1. Sc9GaY2N12 (space group C2/m): DFT (PBE) ΔE_mix vs. Cmmm YSc3N4 and Cmmm GaSc3N4 11.15 meV/atom